Calculated properties

With HSE06 + Boltzmann transport with a constant mean free path, we obtain for WNi4 (space group I4/m) (relaxed using the r2SCAN functional) (remark: not checked against measurements) a Δρ⊥/ρ0 (orbital, averaged over three axes, Bλ = 100 T·nm) of 0.67 %, a Δρ⊥/ρ0 (orbital, averaged over three axes, Bλ = 1000 T·nm) of 21 %, an orbital Δρ/ρ (B ∥ I, three-axis average, Bℓ = 100 T nm) of 0.43 % and an orbital Δρ/ρ (B ∥ I, three-axis average, Bℓ = 1000 T nm) of 18 %.
With HSE06 + Boltzmann transport with a constant mean free path, we obtain for Pd3Tl2S2 (space group R-3m) (relaxed using the r2SCAN functional) (remark: not checked against measurements) a Δρ⊥/ρ0 (orbital, averaged over three axes, Bλ = 100 T·nm) of 4.2 %, a Δρ⊥/ρ0 (orbital, averaged over three axes, Bλ = 1000 T·nm) of 120 %, an orbital Δρ/ρ (B ∥ I, three-axis average, Bℓ = 100 T nm) of 2.9 % and an orbital Δρ/ρ (B ∥ I, three-axis average, Bℓ = 1000 T nm) of 72 %.
With r2SCAN + Boltzmann transport with a constant mean free path, we obtain for δ′-Ti2N (relaxed using the r2SCAN functional) (remark: not checked against measurements) a Δρ⊥/ρ0 (orbital, averaged over three axes, Bλ = 100 T·nm) of 1.8 %, a Δρ⊥/ρ0 (orbital, averaged over three axes, Bλ = 1000 T·nm) of 43 %, an orbital Δρ/ρ (B ∥ I, three-axis average, Bℓ = 100 T nm) of 0.74 % and an orbital Δρ/ρ (B ∥ I, three-axis average, Bℓ = 1000 T nm) of 14 %.
Calculations on Mg2Cu (space group Fddd) (r2SCAN-relaxed structure, a < b < c) with LAK + Boltzmann transport with a constant mean free path (remark: not checked against measurements) yield a Δρ⊥/ρ0 (orbital, averaged over three axes, Bλ = 100 T·nm) of 4.1 %, a Δρ⊥/ρ0 (orbital, averaged over three axes, Bλ = 1000 T·nm) of 87 %, an orbital Δρ/ρ (B ∥ I, three-axis average, Bℓ = 100 T nm) of 2.0 % and an orbital Δρ/ρ (B ∥ I, three-axis average, Bℓ = 1000 T nm) of 31 %.
Calculations on LuAlB4 (space group Cmmm) (r2SCAN structure, axes c < a < b) with r2SCAN with spin–orbit coupling + Boltzmann transport with a constant mean free path (remark: not checked against measurements) yield a Δρ⊥/ρ0 (orbital, averaged over three axes, Bλ = 100 T·nm) of 3.4 %, a Δρ⊥/ρ0 (orbital, averaged over three axes, Bλ = 1000 T·nm) of 61 %, an orbital Δρ/ρ (B ∥ I, three-axis average, Bℓ = 100 T nm) of 1.8 % and an orbital Δρ/ρ (B ∥ I, three-axis average, Bℓ = 1000 T nm) of 24 %.
With PBEsol + Boltzmann transport with a constant mean free path, we obtain for HfOsGe (space group P-62m) (relaxed using the r2SCAN functional) (remark: not checked against measurements) a Δρ⊥/ρ0 (orbital, averaged over three axes, Bλ = 100 T·nm) of 1.2 %, a Δρ⊥/ρ0 (orbital, averaged over three axes, Bλ = 1000 T·nm) of 49 %, an orbital Δρ/ρ (B ∥ I, three-axis average, Bℓ = 100 T nm) of 0.53 % and an orbital Δρ/ρ (B ∥ I, three-axis average, Bℓ = 1000 T nm) of 12 %.
Calculations on CaGaSn (space group P6_3/mmc) (relaxed using the r2SCAN functional) with LAK + Boltzmann transport with a constant mean free path (remark: not checked against measurements) yield a Δρ⊥/ρ0 (orbital, averaged over three axes, Bλ = 100 T·nm) of 1.8 %, a Δρ⊥/ρ0 (orbital, averaged over three axes, Bλ = 1000 T·nm) of 93 %, an orbital Δρ/ρ (B ∥ I, three-axis average, Bℓ = 100 T nm) of 0.43 % and an orbital Δρ/ρ (B ∥ I, three-axis average, Bℓ = 1000 T nm) of 6.4 %.
With r2SCAN with spin–orbit coupling + Boltzmann transport with a constant mean free path, we obtain for KRh2As2 (space group I4/mmm) (relaxed using the r2SCAN functional) (remark: not checked against measurements) a Δρ⊥/ρ0 (orbital, averaged over three axes, Bλ = 100 T·nm) of 0.95 %, a Δρ⊥/ρ0 (orbital, averaged over three axes, Bλ = 1000 T·nm) of 41 %, an orbital Δρ/ρ (B ∥ I, three-axis average, Bℓ = 100 T nm) of 0.21 % and an orbital Δρ/ρ (B ∥ I, three-axis average, Bℓ = 1000 T nm) of 9.0 %.
With HSE06 + Boltzmann transport with a constant mean free path, we obtain for SrPd2Bi2 (space group P4/nmm) (r2SCAN structure) (remark: not checked against measurements; without dispersion, so weakly bound layers or chains may lie too far apart) a Δρ⊥/ρ0 (orbital, averaged over three axes, Bλ = 100 T·nm) of 3.4 %, a Δρ⊥/ρ0 (orbital, averaged over three axes, Bλ = 1000 T·nm) of 79 %, an orbital Δρ/ρ (B ∥ I, three-axis average, Bℓ = 100 T nm) of 1.3 % and an orbital Δρ/ρ (B ∥ I, three-axis average, Bℓ = 1000 T nm) of 17 %.
Calculations on PtSn4-type IrSn4 (crystal structure from r2SCAN, cell edges c, a, b in order of increasing length) with r2SCAN + Boltzmann transport with a constant mean free path (remark: not checked against measurements) yield a Δρ⊥/ρ0 (orbital, averaged over three axes, Bλ = 100 T·nm) of 3.1 %, a Δρ⊥/ρ0 (orbital, averaged over three axes, Bλ = 1000 T·nm) of 59 %, an orbital Δρ/ρ (B ∥ I, three-axis average, Bℓ = 100 T nm) of 1.6 % and an orbital Δρ/ρ (B ∥ I, three-axis average, Bℓ = 1000 T nm) of 24 %.
Calculations on Pt5Bi8I3 (space group C2/m) (crystal structure from r²SCAN, cell edges b, c, a in order of increasing length) with PBEsol + Boltzmann transport with a constant mean free path (remark: not checked against measurements; without dispersion, so weakly bound layers or chains may lie too far apart) yield a Δρ⊥/ρ0 (orbital, averaged over three axes, Bλ = 100 T·nm) of 2.3 %, a Δρ⊥/ρ0 (orbital, averaged over three axes, Bλ = 1000 T·nm) of 74 %, an orbital Δρ/ρ (B ∥ I, three-axis average, Bℓ = 100 T nm) of 1.3 % and an orbital Δρ/ρ (B ∥ I, three-axis average, Bℓ = 1000 T nm) of 30 %.
With LAK + Boltzmann transport with a constant mean free path, we obtain for petříčekite (CuSe2) (crystal structure from r2SCAN, cell edges c, a, b in order of increasing length) (remark: not checked against measurements) a Δρ⊥/ρ0 (orbital, averaged over three axes, Bλ = 100 T·nm) of 0.33 %, a Δρ⊥/ρ0 (orbital, averaged over three axes, Bλ = 1000 T·nm) of 12 %, an orbital Δρ/ρ (B ∥ I, three-axis average, Bℓ = 100 T nm) of 0.22 % and an orbital Δρ/ρ (B ∥ I, three-axis average, Bℓ = 1000 T nm) of 7.1 %.
With LAK + Boltzmann transport with a constant mean free path, we obtain for LaOsGe3 (space group I4mm) (relaxed using the r2SCAN functional) (remark: not checked against measurements) a Δρ⊥/ρ0 (orbital, averaged over three axes, Bλ = 100 T·nm) of 0.54 %, a Δρ⊥/ρ0 (orbital, averaged over three axes, Bλ = 1000 T·nm) of 25 %, an orbital Δρ/ρ (B ∥ I, three-axis average, Bℓ = 100 T nm) of 0.17 % and an orbital Δρ/ρ (B ∥ I, three-axis average, Bℓ = 1000 T nm) of 7.2 %.
With LAK + Boltzmann transport with a constant mean free path, we obtain for Re7B3 (space group P6_3mc) (relaxed using the r2SCAN functional) (remark: not checked against measurements) a Δρ⊥/ρ0 (orbital, averaged over three axes, Bλ = 100 T·nm) of 1.9 %, a Δρ⊥/ρ0 (orbital, averaged over three axes, Bλ = 1000 T·nm) of 47 %, an orbital Δρ/ρ (B ∥ I, three-axis average, Bℓ = 100 T nm) of 0.67 % and an orbital Δρ/ρ (B ∥ I, three-axis average, Bℓ = 1000 T nm) of 13 %.
With HSE06 + Boltzmann transport with a constant mean free path, we obtain for B31 RhSi (DFT-r2SCAN optimised structure, b0 < a0 < c0) (remark: not checked against measurements) a Δρ⊥/ρ0 (orbital, averaged over three axes, Bλ = 100 T·nm) of 2.9 %, a Δρ⊥/ρ0 (orbital, averaged over three axes, Bλ = 1000 T·nm) of 76 %, an orbital Δρ/ρ (B ∥ I, three-axis average, Bℓ = 100 T nm) of 1.7 % and an orbital Δρ/ρ (B ∥ I, three-axis average, Bℓ = 1000 T nm) of 32 %.
With r2SCAN with spin–orbit coupling + Boltzmann transport with a constant mean free path, we obtain for Cs7O (space group P-6m2) (relaxed using the r2SCAN functional) (remark: not checked against measurements) a Δρ⊥/ρ0 (orbital, averaged over three axes, Bλ = 100 T·nm) of 14 %, a Δρ⊥/ρ0 (orbital, averaged over three axes, Bλ = 1000 T·nm) of 200 %, an orbital Δρ/ρ (B ∥ I, three-axis average, Bℓ = 100 T nm) of 6.7 % and an orbital Δρ/ρ (B ∥ I, three-axis average, Bℓ = 1000 T nm) of 56 %.
With HSE06 + Boltzmann transport with a constant mean free path, we obtain for SrCdGe (space group Pnma) (DFT-r2SCAN optimised structure, b0 < a0 < c0) (remark: not checked against measurements; its Fermi surface is small, so slight doping could change this greatly) a Δρ⊥/ρ0 (orbital, averaged over three axes, Bλ = 100 T·nm) of 8.0 %, a Δρ⊥/ρ0 (orbital, averaged over three axes, Bλ = 1000 T·nm) of 220 %, an orbital Δρ/ρ (B ∥ I, three-axis average, Bℓ = 100 T nm) of 2.6 % and an orbital Δρ/ρ (B ∥ I, three-axis average, Bℓ = 1000 T nm) of 17 %.
With r2SCAN + Boltzmann transport with a constant mean free path, we obtain for Pd3Tl2Se2 (space group R-3m) (relaxed using the r2SCAN functional) (remark: not checked against measurements) a Δρ⊥/ρ0 (orbital, averaged over three axes, Bλ = 100 T·nm) of 2.9 %, a Δρ⊥/ρ0 (orbital, averaged over three axes, Bλ = 1000 T·nm) of 75 %, an orbital Δρ/ρ (B ∥ I, three-axis average, Bℓ = 100 T nm) of 1.5 % and an orbital Δρ/ρ (B ∥ I, three-axis average, Bℓ = 1000 T nm) of 30 %.
Calculations on MoTe2 (space group P21/m) (r2SCAN structure, axes b < a < c) with LAK + Boltzmann transport with a constant mean free path (remark: not checked against measurements; without dispersion, so weakly bound layers or chains may lie too far apart; its Fermi surface is small, so slight doping could change this greatly) yield a Δρ⊥/ρ0 (orbital, averaged over three axes, Bλ = 100 T·nm) of 5.2 %, a Δρ⊥/ρ0 (orbital, averaged over three axes, Bλ = 1000 T·nm) of 150 %, an orbital Δρ/ρ (B ∥ I, three-axis average, Bℓ = 100 T nm) of 0.96 % and an orbital Δρ/ρ (B ∥ I, three-axis average, Bℓ = 1000 T nm) of 11 %.
Calculations on Li3Pd (space group Fm-3m) (relaxed using the r2SCAN functional) with PBEsol + Boltzmann transport with a constant mean free path (remark: not checked against measurements) yield a Δρ⊥/ρ0 (orbital, averaged over three axes, Bλ = 100 T·nm) of 1.3 %, a Δρ⊥/ρ0 (orbital, averaged over three axes, Bλ = 1000 T·nm) of 23 %, an orbital Δρ/ρ (B ∥ I, three-axis average, Bℓ = 100 T nm) of 0.35 % and an orbital Δρ/ρ (B ∥ I, three-axis average, Bℓ = 1000 T nm) of 5.2 %.
Calculations on BaCu8As4 (space group I4/m) (relaxed using the r2SCAN functional) with PBEsol + Boltzmann transport with a constant mean free path (remark: not checked against measurements) yield a Δρ⊥/ρ0 (orbital, averaged over three axes, Bλ = 100 T·nm) of 2.0 %, a Δρ⊥/ρ0 (orbital, averaged over three axes, Bλ = 1000 T·nm) of 51 %, an orbital Δρ/ρ (B ∥ I, three-axis average, Bℓ = 100 T nm) of 1.1 % and an orbital Δρ/ρ (B ∥ I, three-axis average, Bℓ = 1000 T nm) of 21 %.
With HSE06 + Boltzmann transport with a constant mean free path, we obtain for MoRhP (space group Pnma) (r2SCAN structure, axes b < a < c) (remark: not checked against measurements) a Δρ⊥/ρ0 (orbital, averaged over three axes, Bλ = 100 T·nm) of 2.8 %, a Δρ⊥/ρ0 (orbital, averaged over three axes, Bλ = 1000 T·nm) of 100 %, an orbital Δρ/ρ (B ∥ I, three-axis average, Bℓ = 100 T nm) of 1.1 % and an orbital Δρ/ρ (B ∥ I, three-axis average, Bℓ = 1000 T nm) of 25 %.
With r2SCAN with spin–orbit coupling + Boltzmann transport with a constant mean free path, we obtain for YNiC2 (space group Amm2) (r2SCAN structure, axes a < b < c) (remark: not checked against measurements; the lattice has imaginary phonons at 295 K in one or more functionals) a Δρ⊥/ρ0 (orbital, averaged over three axes, Bλ = 100 T·nm) of 0.48 %, a Δρ⊥/ρ0 (orbital, averaged over three axes, Bλ = 1000 T·nm) of 22 %, an orbital Δρ/ρ (B ∥ I, three-axis average, Bℓ = 100 T nm) of 0.19 % and an orbital Δρ/ρ (B ∥ I, three-axis average, Bℓ = 1000 T nm) of 11 %.
With r2SCAN with spin–orbit coupling + Boltzmann transport with a constant mean free path, we obtain for Td-NbIrTe4 (r2SCAN-relaxed structure, a < b < c) (remark: not checked against measurements; without dispersion, so weakly bound layers or chains may lie too far apart; its Fermi surface is small, so slight doping could change this greatly) a Δρ⊥/ρ0 (orbital, averaged over three axes, Bλ = 100 T·nm) of 4.7 %, a Δρ⊥/ρ0 (orbital, averaged over three axes, Bλ = 1000 T·nm) of 130 %, an orbital Δρ/ρ (B ∥ I, three-axis average, Bℓ = 100 T nm) of 1.4 % and an orbital Δρ/ρ (B ∥ I, three-axis average, Bℓ = 1000 T nm) of 13 %.